DFT results

r2SCAN+rVV10 run on AuLuTe2 [C2/m, No. 12] finished: volume = 34.3 Å³ per atom
a fit to the RPA's screening (on r2SCAN's bands) run on GaInSe3 [R3m, No. 160] finished: inverse range of the screening = 1.21 Å⁻¹
DFT (PBE) run on IrLa2Si3 [Fmmm, No. 69] finished: volume = 21.8 Å³ per atom
r2SCAN+rVV10 run on CsCuBr2 [Cmcm] finished: density = 4.94 g/cm³, energy above competing phases = 31 meV/atom, cohesive energy = 3.16 eV/atom
DFT (r2SCAN) run on RbCuFe2O4 [P21] finished: volume = 15.8 Å³ per atom
hybrid DFT (HSE06) run on MoTeSe [P-3m1, No. 164] finished: computed band gap = 0.93 eV
DFT (r2SCAN) run on Mn4Co3GaC [I4mm] finished: volume = 11.8 Å³ per atom
DFT (r2SCAN) run on AlAgB4S8 [C2, No. 5] finished: volume = 16.0 Å³ per atom